- cubic titanium trialuminide: WC N(E) within ~0.2 eV of E$_F$ 0.593 states/eV per atom, average Fermi velocity 5.184 10⁵ m/s
- dinickel silicide (Ni$_2$Si) (space group P4/nmm, #129): MN12-SX N(E) within ~0.2 eV of E$_F$ 0.118 states/eV per atom
- Rh$_2$LaB$_2$O (space group I4/mmm, #139): HSE06 N(E) within ~0.2 eV of E$_F$ 0.279 states/eV per atom
- A15 AuV$_3$: r²SCAN+SOC N(E) within ~0.2 eV of E$_F$ 1.610 states/eV per atom
- InSH (space group P$\bar{6}$m2, #187): PBEsol N(E) within ~0.2 eV of E$_F$ 0.308 states/eV per atom, average Fermi velocity 5.498 10⁵ m/s
- tantalum tetrafluoride (TaF$_4$) (space group I4/mmm, #139), -3% biaxial strain in the (001) plane, other dimensions held: r²SCAN+rVV10+SOC N(E) within ~0.2 eV of E$_F$ 0.453 states/eV per atom, E$_{strain}$ 27.76 meV/atom, half-trace of the in-plane stress tensor (compression negative) -12.72 GPa
- CsCl-type iron monosilicide, at 6 GPa: HSE06 (remark: doubtful: the average over energy may be far from the value at the Fermi level itself, and can even change the other way) N(E) within ~0.2 eV of E$_F$ 0.044 states/eV per atom
- alpha-Pd$_3$Nb, -1.5% biaxial strain in the (110) plane: HSE06 N(E) within ~0.2 eV of E$_F$ 0.324 states/eV per atom, average Fermi velocity 6.058 10⁵ m/s, E$_{strain}$ 8.576 meV/atom, half-trace of the in-plane stress tensor (compression negative) -6.143 GPa
- W3IrPt2 (space group P4/mmm): SCAN (remark: doubtful: the average over energy may be far from the value at the Fermi level itself, and can even change the other way) N(E) within ~0.2 eV of E$_F$ 0.622 states/eV per atom
- Zr2InZn6 (space group P6/mmm): SCAN N(E) within ~0.2 eV of E$_F$ 0.440 states/eV per atom
- delafossite CoPtO$_2$, +3% biaxial strain in the (10-10) plane: HSE06 N(E) within ~0.2 eV of E$_F$ 0.068 states/eV per atom, E$_{strain}$ 32.09 meV/atom, half-trace of the in-plane stress tensor (compression negative) 16.35 GPa
- AlFeMnW (space group F$\bar{4}$3m, #216), +2% biaxial strain in the (001) plane, other dimensions held: optB88-vdW N(E) within ~0.2 eV of E$_F$ 0.225 states/eV per atom, average Fermi velocity 2.101 10⁵ m/s, E$_{strain}$ 17.20 meV/atom, half-trace of the in-plane stress tensor (compression negative) 10.55 GPa
- ordered Sn$_{0.25}$Ge$_{0.75}$ (space group R$\bar{3}$m, #166): r²SCAN+SOC N(E) within ~0.2 eV of E$_F$ 0.028 states/eV per atom
- Ti$_4$SiCN$_2$ (space group Pmm2, #25), on the lattice of Mo4SiCN2: PBEsol N(E) within ~0.2 eV of E$_F$ 0.549 states/eV per atom
- Ba$_2$Zn$_2$SiAl (space group P$\bar{6}$m2, #187): PBEsol N(E) within ~0.2 eV of E$_F$ 0.596 states/eV per atom, shear modulus (VRH average) 21.48 GPa, E$_{VRH}$ 55.02 GPa, stiffness matrix element C11 74.27 GPa, stiffness matrix element C12 36.14 GPa, stiffness matrix element C13 22.47 GPa
- SnMgTe$_2$ (space group R$\bar{3}$m, #166), at 0.5 GPa: BLYP N(E) within ~0.2 eV of E$_F$ 0.021 states/eV per atom
- Pd$_2$Pt (space group Cmcm, #63), -3% uniaxial strain along [001]: PBEsol N(E) within ~0.2 eV of E$_F$ 1.861 states/eV per atom, E$_{strain}$ 3.868 meV/atom, σ$_{uniaxial}$ (tensile > 0) -2.816 GPa
- Ni$_4$Ti (space group I4/m, #87): HISS N(E) within ~0.2 eV of E$_F$ 0.719 states/eV per atom
- GeSnO (space group P3m1, #156): r²SCAN+rVV10 N(E) within ~0.2 eV of E$_F$ 0.489 states/eV per atom, average Fermi velocity 6.763 10⁵ m/s
- AlPd$_6$Y (space group P4/mmm, #123): r2SCAN N(E) within ~0.2 eV of E$_F$ 0.642 states/eV per atom
- SrAl5 (space group F-43m): HSE06 (remark: doubtful) N(E) within ~0.2 eV of E$_F$ 0.584 states/eV per atom
- FeSi2 (space group Fm-3m), -0.5% biaxial strain in the (111) plane: HSEsol N(E) within ~0.2 eV of E$_F$ 0.655 states/eV per atom, average Fermi velocity 5.478 10⁵ m/s, E$_{strain}$ -0.335 meV/atom, half-trace of the in-plane stress tensor (compression negative) 0.388 GPa
- Y$_2$SiSe (space group P4/mmm, #123): optB88-vdW N(E) within ~0.2 eV of E$_F$ 0.210 states/eV per atom, average Fermi velocity 5.354 10⁵ m/s
- In$_5$N$_2$PAs$_2$ (space group R3m, #160), +2.4% biaxial strain in the (0001) plane, other dimensions held: HISS N(E) within ~0.2 eV of E$_F$ 0.048 states/eV per atom, E$_{strain}$ 14.12 meV/atom, half-trace of the in-plane stress tensor (compression negative) 4.115 GPa